Task: estimate the GGA-PBEsol result for CaLa2Ir in R-3m.
Answer: V/N 35.8 A^3/atom

Task: estimate the r2SCAN meta-GGA result for In2Ga5P7 in R3m.
Answer: V/N 21.8 A^3/atom